First-principles data

1. BiSbTe₃ in P2/m, Co dopant on a Bi site, ordered phase of the alloy: r2SCAN+rVV10 no. of unpaired e⁻ (charge -1) 3, no. of unpaired e⁻ (charge -2) 2, Co site-projected magnetic moment inside the PAW augmentation sphere, defect charge -1 2.35 Bohr magnetons, Co site-projected magnetic moment inside the PAW augmentation sphere, defect charge -2 1.85 Bohr magnetons
2. TaP in I41md, free-standing 0.57 nm thick (001) film, 4 atomic layers, unlike faces with the top one Ta-terminated, with 9 Cl atoms/nm² adsorbed in an ordered layer on the top face, 300 K, current along the more conductive in-plane <100> axis: r2SCAN (remark: not checked against measurements) Sharvin conductance per unit width with EF shifted by -0.2 eV 5.40 G₀/nm, Sharvin conductance per unit width with EF shifted by -0.1 eV 5.43 G₀/nm, Sharvin conductance per unit width with EF shifted by +0.1 eV 5.91 G₀/nm, Sharvin conductance per unit width with EF shifted by +0.2 eV 5.50 G₀/nm
3. interstitial H atom in the subsurface layers of the Co/Si-terminated CoSi₂(110) slab, most favorable subsurface site in the 2.15–4.3 Å depth range for the most weakly adsorbed atom at a coverage of 9.9 H atoms per nm² (8 per supercell), the rest left on the surface: rev-vdW-DF2 H vibrational frequency (lowest of three modes, frozen lattice) 616 cm-1, intermediate frequency among the three frozen-host vibrational modes of the hydrogen atom 640 cm-1, highest of three vibrational eigenfrequencies with only the H atom free to move 2019 cm-1
4. m-Hf₀.₅Zr₀.₅O₂ (space group P21/c) with substitutional Al at 3.12% and Sc at 3.12% of cation sites plus charge-compensating vacancies at 1.56% of O sites, fully relaxed, single Hf₁₅Zr₁₅AlScO₆₃ SQS: PBEsol (remark: not checked against measurements) energy relative to the polar orthorhombic Pca2_1 phase -55.5 meV per formula unit